DFT results

- CoMnSrAs2 [I-4m2, #119], (001) plane strained biaxially by -0.8%: DFT (LDA) magnetic moment per atom 0.2 μB per atom
- AlInMgO4 [Imma, #74], uniaxially strained by -1% along [001]: HSE06@PBE computed lowest direct bandgap 4.269 eV